DFT results

Crystal	Space group	System	Functional	Remark	Result
MgCd₄HgS₆	Cm, #8	-	PBEsol0	-	calculated largest gap near E_F 2.620 eV; calculated energy separation between the highest filled and lowest empty states 2.620 eV
(010)-oriented Pd₂PtGe₂ surface	Cmc2₁, #36	thickness t = 20.4 Å	DFT-PBEsol	-	density of states within about 0.2 eV of the Fermi energy 0.312 states/eV per atom
Pb₄SnS₄Se	C2, #5	antimony dopant on a tin site, 1-in-5 replacement	DFT-r2SCAN	doubtful: the cells may differ in a second way, such as a distortion that only some of them made, so their differences needn't come from the stated change	relative change in mean atomic volume 1.083 %
ScZr₄In	C2/m, #12	niobium dopant on a scandium site, 1-in-6 replacement	DFT-r2SCAN	-	lattice parameter a 4.419 Å; b lattice parameter 14.10 Å; unit-cell edge length c 4.382 Å; mean dopant-site bond length (CN = 12) 3.156 Å; relative change in mean atomic volume -1.217 %